Computed values

According to DD-PBE0 on HSE06 geometries, Al on C's site in C [Fd-3m] (charge 0, spin 1/2, about C3v symmetry, nucleus: C with 4 C at 1.52 to 1.56 Å, 4.17 Å from the atom with the most spin, mean of 3 alike) has an isotropic ¹³C hyperfine coupling constant of 0.70 MHz, a dipolar part of the ¹³C hyperfine interaction, (A∥ − A_iso)/2 of 2.03 MHz and a spin density integrated over the atom's Voronoi cell of 0.012 electrons.
At the r2SCAN on HSE06 geometries level, C on O's site in alpha-Al2O3 [R-3c] (charge -1, spin 1/2, about C2 symmetry, nucleus: C with 4 Al at 1.88 to 1.97 Å, part of the defect and with the most spin) (remark: in a test radical the isotropic part was over 25% off the all-electron value) shows an isotropic ¹³C hyperfine coupling constant of 79.1 MHz and a dipolar part of the ¹³C hyperfine interaction, (A∥ − A_iso)/2 of 66.0 MHz.
According to DD-PBE0 on HSE06 geometries, the Cl-H pair (Cl_C–H_i) in 4H-SiC [P6_3mc, no. 186] (4H polytype, charge -1, spin 1/2, on the hexagonal site of C, about C1 symmetry, nucleus: C with 4 Si at 1.87 to 1.89 Å, 4.39 Å from the atom with the most spin) has an isotropic ¹³C hyperfine coupling constant of 23.9 MHz, a dipolar part of the ¹³C hyperfine interaction, (A∥ − A_iso)/2 of 1.35 MHz and a spin density integrated over the atom's Voronoi cell of 0.015 electrons.
According to PBEsol on HSE06 geometries, a C interstitial defect in monoclinic HfO2 [P2_1/c, no. 14] (charge +3, spin 1/2, about C1 symmetry, nucleus: C with 3 O at 1.35 to 1.39 Å and 3 Hf at 2.62 to 2.74 Å, part of the defect and with the most spin) (remark: this charge is never the stable one) has an isotropic ¹³C hyperfine coupling constant of 407 MHz, a dipolar part of the ¹³C hyperfine interaction, (A∥ − A_iso)/2 of 55.3 MHz and a spin density integrated over the atom's Voronoi cell of 0.540 electrons.
According to r2SCAN on HSE06 geometries, the C-Sb pair (C_Si–Sb_Si) in diamond cubic Si [Fd-3m, no. 227] (charge 0, spin 1/2, about C3v symmetry, nucleus: C with 3 Si at 1.94 Å and 1 Sb at 2.58 Å, part of the defect and with the most spin) (remark: in a test radical the isotropic part was over 25% off the all-electron value) has an isotropic ¹³C hyperfine coupling constant of 189 MHz and a dipolar part of the ¹³C hyperfine interaction, (A∥ − A_iso)/2 of 25.7 MHz.
At the PBEsol on HSE06 geometries level, the C-C pair (C_Si–C_Si) in beta-Si3N4 (charge -1, spin 1/2, about C1 symmetry, nucleus: C with 3 N at 1.45 to 1.47 Å, part of the defect and with the most spin) (remark: this charge is never the stable one) shows an isotropic ¹³C hyperfine coupling constant of 196 MHz, a dipolar part of the ¹³C hyperfine interaction, (A∥ − A_iso)/2 of 63.5 MHz and a spin density integrated over the atom's Voronoi cell of 0.560 electrons.
At the r2SCAN on HSE06 geometries level, interstitial C in wurtzite AlN [P63mc] (charge 0, spin 1, about Cs symmetry, nucleus: C with 1 N at 1.31 Å and 3 Al at 1.91 to 2.27 Å, part of the defect and with the most spin) (remark: the ground state is unsure; in a test radical the isotropic part was over 25% off the all-electron value) shows an isotropic ¹³C hyperfine coupling constant of 35.3 MHz and a dipolar part of the ¹³C hyperfine interaction, (A∥ − A_iso)/2 of -21.3 MHz.